r2SCAN+rVV10 predicts that S in place of N at the 180° domain wall on (11-20) in wurtzite AlN (the armchair inversion boundary, charge +1, one defect per 107 Å² of wall) has a minimum bond length at S in the minimum-energy configuration at the domain wall of 2.21 Å, a net Bader charge of S at its preferred position at the wall of -1.74 e, a shortest bond length of S in the energetically favoured domain of 2.21 Å and a S Bader charge in the more stable domain of -1.74 e.